First-principles data

- HfZr3N2 [P-3m1], neutral N vacancy (next to 6 Zr), 36-atom cell, from the pure elements: r²SCAN+SOC (remark: doubtful: it includes the strain energy of another functional's geometry) formation enthalpy 4.12 eV
- ordered Zr0.75Hf0.25O2 [Pmm2], neutral hafnium self-interstitial (Hf(i)), 24 atoms per supercell: DFT-LDA computed largest energy gap near the Fermi level 1.541 eV, computed energy gap between occupied and unoccupied states 0.466 eV